Within HSE06 on r²SCAN geometries, an In atom (bonded to 6 O at 2.12 to 2.43 Å) in amorphous InGaZnO₄ (a-InGaZnO₄) (defect-free, quenched sample 6) (remark: such values missed their lab check, which had only other elements; a learned potential made the glass; the sign means little, as η is near 1) is found to have a ¹¹⁵In quadrupolar coupling constant C_Q of -161 MHz.